DFT results

ωB97M-V//ωB97X-D3(BJ) predicts that the gas-phase dissociation GeCl3(NHtBu)⁺ → GeCl3⁺ + NHtBu (remark: not checked against measurements; the ion is at best metastable) has a dissociation energy at 0 K of 3.08 eV.
ωB97M-V//ωB97X-D3(BJ) predicts that the unimolecular decomposition of the isolated W(CO)2 cation to W(CO) + CO⁺ (remark: not checked against measurements; a ground state's spin is unsure) has a dissociation energy at 0 K of 9.14 eV.
ωB97M-V//ωB97X-D3(BJ) predicts that the gas-phase dissociation GeMe3(iPr)⁺ → GeMe3 + iPr⁺ (remark: not checked against measurements) has a dissociation energy at 0 K of 2.20 eV.
ωB97M-V//ωB97X-D3(BJ) gives the gas-phase dissociation SeMeBr⁺ → SeBr + CH3⁺ (remark: not checked against measurements) a dissociation energy at 0 K of 3.65 eV.
ωB97M-V//ωB97X-D3(BJ) predicts that the gas-phase dissociation SiHMeCl2⁻ → SiMeCl2⁻ + H (remark: not checked against measurements; the ion is at best metastable) has a dissociation energy at 0 K of 1.67 eV.
ωB97M-V//ωB97X-D3(BJ) predicts that the gas-phase dissociation Ru(acac)(cod)⁻ → Ru(cod) + acac⁻ (acac: acetylacetonato, cod: 1,5-cyclooctadiene) (remark: not checked against measurements) has a dissociation energy at 0 K of 2.62 eV.
ωB97M-V//ωB97X-D3(BJ) predicts that the gas-phase dissociation SiH2(SMe2)⁺ → SiH2 + Me2S⁺ (remark: not checked against measurements) has a dissociation energy at 0 K of 2.62 eV.
ωB97M-V//ωB97X-D3(BJ) predicts that the gas-phase reaction Re(NH2)⁺ → Re + NH2⁺ (remark: not checked against measurements) has a dissociation energy at 0 K of 6.41 eV.
ωB97M-V//ωB97X-D3(BJ) predicts that the H⁻ + RuH(CO)3 dissociation channel of isolated RuH2(CO)3⁻ (remark: not checked against measurements) has a dissociation energy at 0 K of 3.65 eV.
ωB97M-V//ωB97X-D3(BJ) predicts that the gas-phase dissociation MoCl5(NHtBu)⁻ (in loosely held pieces) → MoCl4(NHtBu)⁻ + Cl (remark: not checked against measurements; far from the other functionals) has a dissociation energy at 0 K of 2.46 eV.
ωB97M-V//ωB97X-D3(BJ) gives the gas-phase dissociation Mo(CO)3(PF3)⁺ → Mo(CO)2(PF3)⁺ + CO (remark: not checked against measurements; far from the other functionals) a dissociation energy at 0 K of 1.43 eV.
ωB97M-V//ωB97X-D3(BJ) predicts that the gas-phase dissociation PhOMe⁺ → C7H7O⁺ (SMILES [CH2]Oc1ccccc1) + H (parent molecule: anisole) (remark: not checked against measurements) has a dissociation energy at 0 K of 2.91 eV.
ωB97M-V//ωB97X-D3(BJ) gives elimination of neutral CF3 from gaseous CF3CH2OCF2CHF2⁻ (a loosely bound anionic complex) to form CHF2CF2OCH2⁻ (parent molecule: 1,1,2,2-tetrafluoroethyl 2,2,2-trifluoroethyl ether) (remark: not checked against measurements) a dissociation energy at 0 K of 3.82 eV.
ωB97M-V//ωB97X-D3(BJ) gives the gas-phase dissociation SiHMe(OEt)⁺ → SiMe(OEt)⁺ + H (remark: not checked against measurements) a dissociation energy at 0 K of 3.74 eV.
ωB97M-V//ωB97X-D3(BJ) gives gas-phase elimination of the NH2⁻ anion from Ga(NH2)3⁻ to leave Ga(NH2)2 (remark: not checked against measurements; the ion is at best metastable) a dissociation energy at 0 K of 2.87 eV.
ωB97M-V//ωB97X-D3(BJ) gives the gas-phase dissociation ZnEt(vinyl)⁺ → ZnEt⁺ + C2H3 (remark: not checked against measurements) a dissociation energy at 0 K of 1.86 eV.